Compound  Symmetry  System  Theory  Remark  Result
Si  Fd-3m  positive (interstitial-type) Frank partial with an K interstitial, Burgers vector 1/3⟨111⟩, line along ⟨110⟩, fault plane (111), core structure: 5/7 ring, with every atom fourfold, one defect per 15.4 Å of line  r2SCAN meta-GGA  not checked against measurements  Fermi level above the bulk VBM at which the defect at the core changes between charge states +1 and 0 0.20 eV; Fermi level above the bulk VBM at which the defect in the bulk changes between charge states +1 and -1 0.56 eV
CuAl2  I4/mcm  W solute, chemical potentials bounded by the elemental phases or spontaneous vacancy formation, competing compounds not considered  optB86b-vdW on r2SCAN geometries  the same calculation in r2SCAN missed its lab check  equilibrium activation energy for diffusion by the Al vacancy mechanism, relative to its most stable site (Cu-rich limit) 2.03 eV; Q (V_Al mechanism, equilibrium, Al-rich, from the most stable site) 2.47 eV